Simulation summary

formula, symmetry, theory, result
Ba2PdPt, P21/m, r²SCAN, field gradient Vzz (Pd) 8.15 ×10²¹ V/m²; field gradient's asymmetry (Pd) 0.61; quadrupole coupling size (Pd) 130 MHz; highest NQR line (Pd) 36.7 MHz
Zr3Rh2PtAl3, P-62m, r²SCAN, field gradient Vzz (Zr) 3.80 ×10²¹ V/m²; field gradient's asymmetry (Zr) 0.61; quadrupole coupling size (Zr) 16.2 MHz; highest NQR line (Zr) 4.56 MHz; field gradient Vzz (Rh) 18.4 ×10²¹ V/m²; field gradient's asymmetry (Rh) 0.00
ordered Hf0.5Ti1.5Nb, C2/m, r²SCAN, field gradient Vzz (Hf) -8.26 ×10²¹ V/m²; field gradient's asymmetry (Hf) 0.87; quadrupole coupling size (Hf) 673 MHz; highest NQR line (Hf) 132 MHz
Ag2SbO4, P4122, r²SCAN, field gradient Vzz (Sb) -4.71 ×10²¹ V/m²; field gradient's asymmetry (Sb) 0.76; quadrupole coupling size (Sb) 61.9 MHz; highest NQR line (Sb) 17.0 MHz
LaAu7Ga5, Imm2, r²SCAN, field gradient Vzz (La) 3.81 ×10²¹ V/m²; field gradient's asymmetry (La) 0.28; quadrupole coupling size (La) 19.0 MHz; highest NQR line (La) 4.03 MHz
C5H9O4PS, Pna21, r2SCAN+rVV10, field gradient Vzz (P) -6.63 ×10²¹ V/m²; field gradient's asymmetry (P) 0.08; field gradient Vzz (S) 18.2 ×10²¹ V/m²; field gradient's asymmetry (S) 0.01; quadrupole coupling size (S) 30.6 MHz; highest NQR line (S) 15.3 MHz
NaV3Cl8, R-3m, r2SCAN+U+rVV10, field gradient Vzz (Na) 0.27 ×10²¹ V/m²; field gradient's asymmetry (Na) 0.00; quadrupole coupling size (Na) 0.686 MHz; highest NQR line (Na) 0.343 MHz; field gradient Vzz (V) -1.54 ×10²¹ V/m²; field gradient's asymmetry (V) 0.47
Sc2PtAg, P4/mmm, r²SCAN, field gradient Vzz (Sc) 0.14 ×10²¹ V/m²; field gradient's asymmetry (Sc) 0.00; quadrupole coupling size (Sc) 0.728 MHz; highest NQR line (Sc) 0.156 MHz; field gradient Vzz (Ag) 1.14 ×10²¹ V/m²; field gradient's asymmetry (Ag) 0.00
SrAg4Ga2, P42/mnm, r²SCAN, field gradient Vzz (Sr) -0.63 ×10²¹ V/m²; field gradient's asymmetry (Sr) 0.54; quadrupole coupling size (Sr) 4.63 MHz; highest NQR line (Sr) 0.753 MHz; field gradient Vzz (Ag) -2.54 ×10²¹ V/m²; field gradient's asymmetry (Ag) 0.06
Pd8Al2S, C2/m, r²SCAN, field gradient Vzz (Al) 0.90 ×10²¹ V/m²; field gradient's asymmetry (Al) 0.17; quadrupole coupling size (Al) 3.20 MHz; highest NQR line (Al) 0.955 MHz; field gradient Vzz (S) -0.97 ×10²¹ V/m²; field gradient's asymmetry (S) 0.27
Sr2MgPt3Al4, P-4m2, r²SCAN, field gradient Vzz (Sr) 3.63 ×10²¹ V/m²; field gradient's asymmetry (Sr) 0.03; quadrupole coupling size (Sr) 26.7 MHz; highest NQR line (Sr) 4.46 MHz; field gradient Vzz (Mg) -0.02 ×10²¹ V/m²
Ba6IrCu2, Pnnm, r²SCAN, field gradient Vzz (Cu) 1.00 ×10²¹ V/m²; field gradient's asymmetry (Cu) 0.13; quadrupole coupling size (Cu) 5.34 MHz; highest NQR line (Cu) 2.67 MHz
Zr2Ru5SiB2, P4/mbm, r²SCAN, field gradient Vzz (Zr) -7.03 ×10²¹ V/m²; field gradient's asymmetry (Zr) 0.64; quadrupole coupling size (Zr) 29.9 MHz; highest NQR line (Zr) 8.40 MHz; field gradient Vzz (Si) 2.68 ×10²¹ V/m²; field gradient's asymmetry (Si) 0.00
La6AgSe5, C2/m, r2SCAN+rVV10, field gradient Vzz (Ag) -0.92 ×10²¹ V/m²; field gradient's asymmetry (Ag) 0.75
Sc2NiZnC, P4/mmm, r²SCAN, field gradient Vzz (C) -0.57 ×10²¹ V/m²; field gradient's asymmetry (C) 0.00
NbRuRhSn, I-4m2, r²SCAN, field gradient Vzz (Nb) -1.90 ×10²¹ V/m²; field gradient's asymmetry (Nb) 0.00; quadrupole coupling size (Nb) 14.7 MHz; highest NQR line (Nb) 2.45 MHz; field gradient Vzz (Ru) -2.99 ×10²¹ V/m²; field gradient's asymmetry (Ru) 0.00